compound; space group; case; method; theoretical smallest valence-to-conduction band gap at the same k-point [eV]
CdTiTeO6; P312; -; HSEsol; 4.293
AlVO4; C2/m; (001) face, 6.0 Å slab; HSE06; 4.012
InSiTe3; C2/m; -; r²SCAN+D3(BJ); 0.877
MoN2; P-6m2; -; HSE06; 1.780